DFT results

According to r2SCAN+D3(BJ), Hf2TiSnS8 (P2/m) has a mean distance from S to its 3 nearest neighbours of 2.518 Å. At the rev-vdW-DF2 level, HfPt2Se4TeS (P1) shows a mean distance from S to its 3 nearest neighbours of 2.470 Å. According to r2SCAN+D3(BJ), Mo3WSeS7 (Cm) has a mean distance from S to its 3 nearest neighbours of 2.403 Å and a mean distance from Se to its 3 nearest neighbours of 2.516 Å. According to r2SCAN+rVV10, HfTaSeTeS2 (Pm) has a mean distance from S to its 3 nearest neighbours of 2.502 Å.